- BeZnSi2As4 (I-4, tetragonal), In_Zn defect, 1 out of 4: PET-MAD-S 1.6 (machine-learned potential) substitutional energy 0.62 eV
- O1-NiO2 (P-3m1), Ru substituting for Ni, 1 in 9: PBEsol+SOC total spin moment per cell 1.968 μB, largest single-site spin moment (m_max) 1.318 μB, magnitude of the largest atomic orbital magnetic moment 0.073 μB
- In12C2PN3 (P1, triclinic): r2SCAN density ρ 7.396 g/cm³, mean nearest-neighbour distance 2.384 Å, length of lattice vector a 6.197 Å, cell parameter along the b axis 7.121 Å, unit-cell edge length c 7.905 Å, mean interatomic distance between nitrogen and its 6 nearest neighbouring atoms 2.412 Å
- VWMo2Si8 (Cmm2, orthorhombic), (010) surface, 3.9 Å thick film: HSE06 mean density of states in a window of roughly ±0.2 eV centred on EF 0.807 states/eV per atom